crystal; space group; theory; R at λ = 450 nm [%]; R at λ = 550 nm [%]; R at λ = 633 nm [%]; R at λ = 650 nm [%]
Sc2Mg2Ag3Zn; P-4m2; DFT-r2SCAN; 41; 48; 56; 58
Ag2AsS2; C2/m; DFT-r2SCAN; 26; 21; 24; 25
Ta2WB2; P4/mbm; DFT-r2SCAN; 49; 52; 56; 56
YZr2Al2; P4/mbm; DFT-r2SCAN; 42; 44; 45; 46
YMgAu4Ga2; R-3m; DFT-r2SCAN; 54; 64; 77; 78
CoGaGe; F-43m; DFT-r2SCAN; 48; 48; 51; 53
Ta4ZnSi; I422; DFT-r2SCAN; 52; 51; 52; 52
Pb2AsAt; R-3m; r²SCAN+rVV10; 65; 57; 54; 53